{"compound": "Ca5Ga2P6", "space_group": "Pbam", "method": "r2SCAN+SOC", "SOC-corrected r2SCAN band gap [eV]": 0.55}
{"compound": "monoclinic AcPr2Rb3Te6", "space_group": "C2/m, No. 12", "method": "r2SCAN+rVV10 shifted to the HSE06 gap", "n∞": 2.42, "ion-clamped dielectric constant": 5.85, "optical constant n at 589 nm": 2.70, "Δn(λ → ∞)": 0.144, "birefringence value (Δn) at λ = 589 nm": 0.253, "optical absorption edge at 1 μm⁻¹ (direct transitions only) [eV]": 2.69}